Computed values

compound  space group  system  theory  remark  workfunction [eV]
(11-20) HfWSi2C4 surface  #156  film thickness 6.4 Å  GGA-PBEsol  -  4.08
(11-20) WTiSiC3 surface  #156  film thickness 6.3 Å  r²SCAN  -  4.05
Ag2H2F5  Immm  (100) surface, 3.5 Å film  DFT-LDA  -  8.23
La2Sb  Pnma  (001) surface, 15.7 Å film  GGA-PBEsol  -  2.87
ScCoC2  -  film with its surfaces parallel to the (100) planes, ~12 Å thick, outermost Co replaced by Ni  HSE  -  3.53
(10-11) HfCo2P2 surface  #164  film thickness 13.9 Å  vdW-DF-cx  -  4.53
(010) Rh5Cu surface  #12  film thickness 7.5 Å  GGA-PBEsol  -  5.20
Sc2CuGa3  P3m1  (11-20) surface, 8.4 Å film  r²SCAN  -  4.27
(11-20) Ti3InS6 surface  #148  film thickness 8.7 Å  r²SCAN+D3(BJ)-ATM  -  5.02
(110) MgRh2Al surface  #123  film thickness 8.5 Å  HSE  -  4.42
(001) Zr3Zn2O surface  #213  film thickness 7.2 Å  optPBE-vdW  -  3.67
(001) CaPtGa2 surface  #63  film thickness 13.8 Å  r²SCAN  -  4.19
Ca3YZr2N6  C2/m  (010) surface, 10.0 Å film  r²SCAN+D3(BJ)  -  3.89
(11-20) Zr4GeC2S surface  #187  film thickness 6.7 Å  r²SCAN  -  3.08
(101) Sc3Cu2Al surface  #123  film thickness 6.1 Å  GGA-PBEsol  -  3.70
InSnTe  -  Ga replacing Sn in a sheet, substitution level 1/8  TPSS  doubtful  4.92